| formula | symmetry | theory | shear modulus [GPa] | E [GPa] |
|---|---|---|---|---|
| Ba2LaTh2Sb3S2 | I4/mmm | r²SCAN+rVV10 | 34 | 86 |
| GaIr | No. 12 | r2SCAN | 90 | 239 |
| Al6Co2MgO12 | No. 141 | r²SCAN+U+rVV10 | 102 | 263 |
| Ca3HfP2Se2 | R-3m | r²SCAN+rVV10 | 51 | 123 |
| Rh5Cd2SiB2 | P4/mbm | LDA | 94 | 250 |
| CdAu6Pd | No. 139 | r2SCAN | 21 | 60 |
| Pt5Li14B10C10 | No. 166 | r²SCAN+D4 | 108 | 262 |
| Zn2Be8Se7S3 | P1 | r²SCAN+rVV10 | 52 | 130 |
| ZrLaAs2 | No. 166 | r2SCAN | 56 | 141 |
| Ga6ZnON6 | No. 173 | r2SCAN | 100 | 254 |
| Ti7O3 | No. 173 | PBEsol | 101 | 255 |
| AlZn2AgO4 | No. 121 | r2SCAN | 33 | 92 |